Computed values

Compound & Symmetry & Theory & Incompressibility [GPa] \\
\hline
cubic Ca6 F1 Ge2 N1 & Fm$\bar{3}$m, cubic & r2SCAN meta-GGA & 54 \\